| Compound | System | Theory | Remark | Result |
|---|---|---|---|---|
| an isolated pair of neutral Lu and Hg atoms | lowest electronic state found, relative to the separate atoms | scalar-relativistic CCSD(T) | not checked against measurements | interaction energy (1.5 Å apart) 37.04 eV; interaction energy (1.6 Å apart) 25.30 eV; interaction energy (1.8 Å apart) 11.77 eV; interaction energy (2 Å apart) 5.373 eV; interaction energy (2.2 Å apart) 2.255 eV; interaction energy (2.4 Å apart) 0.746 eV |
| pair of neutral Lu and Re atoms in vacuum | lowest state found, referenced to the free atoms | scalar-relativistic ωB97M-V | not checked against measurements | interaction energy (0.9 Å apart) 437.3 eV; interaction energy (1 Å apart) 257.5 eV |
| pair of neutral Os and Ir atoms in vacuum | lowest state found, referenced to the free atoms | scalar-relativistic Hartree-Fock | not checked against measurements | interaction energy (0.45 Å apart) 7688.1 eV; interaction energy (0.5 Å apart) 5384.8 eV; interaction energy (0.6 Å apart) 2730.2 eV; interaction energy (0.7 Å apart) 1497.9 eV; interaction energy (0.8 Å apart) 857.8 eV; interaction energy (0.9 Å apart) 504.5 eV |
| pair of neutral Re and Tl atoms in vacuum | lowest state found, referenced to the free atoms | scalar-relativistic r2SCAN | not checked against measurements; lacks spin-orbit coupling, which matters here | interaction energy (2 Å apart) 3.815 eV; interaction energy (2.2 Å apart) 0.651 eV; interaction energy (2.4 Å apart) -0.665 eV; interaction energy (2.6 Å apart) -1.265 eV |
| pair of neutral Ta and Pb atoms in vacuum | lowest state found, referenced to the free atoms | scalar-relativistic r2SCAN | not checked against measurements | interaction energy (1 Å apart) 343.0 eV; interaction energy (1.1 Å apart) 220.2 eV |